Task: estimate the r²SCAN result for a substitutional In impurity at the Mg site (InMg) in MgTi3C (Pm-3m) (on 1 of 8 sublattice sites).
Answer: unit-cell parameter a 4.244 Å, mean distance between the dopant and its 12 nearest neighbours 2.997 Å and relative change in volume per atom -0.188 %

Q: What does r²SCAN give for a substitutional Pb impurity at the Si site (PbSi) (site 1 of 3) in ordered BaMg0.5Zn1.5Si2 (P-4m2) (5% Pb-doped)?
A: The unit-cell parameter a is 4.466 Å, the length of lattice vector c is 10.85 Å, the mean distance between the dopant and its 4 nearest neighbours is 2.807 Å and the relative change in volume per atom is 1.309 %.